Simulation summary

GGA-PBEsol gives ordered Mg0.25Cd0.25Zn0.5Se0.75S0.25 (Cm) a volume of 23.9 A^3/atom. r²SCAN gives the (110) face of cesium lutetium silver fluoride (Cs2LuAgF6) (Fm-3m) (9.7 Å thick) a calculated electronic band gap of 2.91 eV.